First-principles data

- m-phase Hf₀.₅Zr₀.₅O₂ (P21/c), Ca dopant at 3.12% of cation sites, O vacancies at 1.56% (charge-compensating) and 1.56% (uncompensated) of O sites, stress-free, Zr₁₆Hf₁₅CaO₆₂ SQS supercell, one configuration: HSE06 on r2SCAN+rVV10 geometries (remark: not checked against measurements) theoretical VBM–CBM gap (counting any defect levels) 2.43 eV
- wurtzite Al₀.₇₅Sc₀.₂₅N alloyed with Ga at 33.3% of the cation sites, stress-free, Al₂₀Ga₁₆Sc₁₂N₄₈ SQS supercell, one configuration: HSE06 on r2SCAN+rVV10 geometries (remark: this method missed its lab check) theoretical VBM–CBM gap (counting any defect levels) 4.45 eV
- monoclinic (P21/c) Hf0.5Zr0.5O2 with uncompensated vacancies on 4.69% of the O sites, stress-free, one quasi-random Hf16Zr16O61 cell: LDA (remark: not checked against measurements) theoretical VBM–CBM gap (counting any defect levels) 0.75 eV
- wurtzite Al₀.₆₇Sc₀.₃₃N in which Zn replaces 6.25% of the cations and 2.08% of the N sites are left vacant for charge compensation, stress-free, Al₂₉Sc₁₆Zn₃N₄₇ SQS supercell, one configuration: r2SCAN (remark: the same calculation in HSE06 missed its lab check) theoretical VBM–CBM gap (counting any defect levels) 1.89 eV
- polar orthorhombic (Pca2_1) ZrO₂, Y on 6.25% of cation sites, Ti on 3.12% of cation sites, compensating O vacancies on 1.56% of O sites, 0 GPa, one Zr₂₉Y₂TiO₆₃ quasirandom supercell, spatially uniform +P to −P switching, cross-plane oxygen motion through Pbcm: HSE06 on r2SCAN+rVV10 geometries theoretical VBM–CBM gap (at the transition state) 4.64 eV
- tetragonal (P42/nmc) HfO2 with Si on 6.25% of the cation sites, clamped to the polar phase's (111) plane at -2% biaxial strain, in its own lowest orientation, one quasi-random Hf30Si2O64 cell: HSE06 on r2SCAN+rVV10 geometries (remark: not checked against measurements; the tetragonal cell is distorted, and is tetragonal only on average) theoretical VBM–CBM gap (counting any defect levels) 6.23 eV
- (Al, F) co-doped rutile TiO₂ with 1 Al replacing Ti and 1 F replacing O in 8 formula units, lowest-energy arrangement considered, (101) film with in-plane lattice parameters fixed to those of RuO₂, SG P1: DD-PBE0 on r2SCAN+rVV10 geometries (remark: not checked against measurements; for one orientation of the dopants) theoretical VBM–CBM gap 3.47 eV
- polar Pca2₁ phase of Hf₀.₅Zr₀.₅O₂ with 6.25 cat.% Gd and compensating vacancies on 1.56% of O sites, in-plane cell vectors of the polar phase's (111) plane scaled by +3% biaxial strain, own orientation of lowest energy, one special quasi-random Hf₁₅Zr₁₅Gd₂O₆₃ cell: PBEsol (remark: not checked against measurements; 4f levels left out) theoretical VBM–CBM gap (counting any defect levels) 3.46 eV